First-principles data

compound	symmetry	system	theory	density of states N(E) averaged over approximately E<sub>F</sub> ± 0.2 eV [states/eV per atom]
La2ZnIn	P4/mmm	(110) surface, 8.0 Å film	vdW-DF2	1.109